Calculated properties

| crystal | symmetry | case | theory | remark | result |
|---|---|---|---|---|---|
| RuSeTe | P21/c | Bi_Te, 1 out of 8 | BEEF-vdW | - | calculated energy gap between occupied and unoccupied states 0.000 eV |
| ordered SnW0.5Mo0.5S4 | P3m1 | neutral V_Sn (site 1 of 2), 36-atom supercell | r²SCAN+D3(BJ) | - | calculated energy gap between occupied and unoccupied states 0.000 eV |
| ScOF | P41212 | Cl substituting for O, 25% Cl | DD-r²SCANH | doubtful: the k-mesh, or the interpolation on it, may be too coarse | calculated energy gap between occupied and unoccupied states 0.774 eV |
| dithallium tritelluride | C2/m | Se_Te (4-fold site), 1 out of 18 | HSE06 hybrid DFT | - | calculated energy gap between occupied and unoccupied states 0.000 eV |
| Cd2OS | Pnma | neutral Cd_i, 32-atom supercell | GGA-PBEsol | - | calculated energy gap between occupied and unoccupied states 0.000 eV |
| zirconium trisulphide | P21/m | Ag_Zr, 1 out of 8 | HSE06+D3(BJ) | - | calculated energy gap between occupied and unoccupied states 0.584 eV; total spin magnetic moment of the cell 1 μB; largest atomic spin magnetic moment 0.177 μB |
| CoB2O4 | C2/c | Ga substituting for Co, 12.5% Ga | HISS | not the ground state | calculated energy gap between occupied and unoccupied states 1.471 eV; total spin magnetic moment of the cell 20 μB; largest atomic spin magnetic moment 2.740 μB |
| enargite-type copper selenophosphate | - | Sn_Cu (site 1 of 2), 1 out of 12 | GGA-PBEsol | - | calculated energy gap between occupied and unoccupied states 0.000 eV |
| distrontium stannate | P42/ncm | vanadium substituting for tin, 1 out of 4 | HSE06 hybrid DFT | - | calculated energy gap between occupied and unoccupied states 3.059 eV; total spin magnetic moment of the cell 1 μB; largest atomic spin magnetic moment 0.848 μB |
| HfTiPtS6 | P3m1 | neutral S_Pt, 36-atom supercell | DD-RSH-CAM | - | calculated energy gap between occupied and unoccupied states 0.570 eV |
| VNICl3 | - | S substituting for Cl (site 3 of 3) in a sheet, 16.7% S | HISS | - | calculated energy gap between occupied and unoccupied states 0.000 eV |
| SnSi6C | P1 | neutral Si_C, 32-atom supercell | r²SCAN+rVV10 | - | calculated energy gap between occupied and unoccupied states 0.000 eV |